At the DFT (r2SCAN) level, SnGe2 (space group P3m1) shows a volume of 26.8 Å3/atom.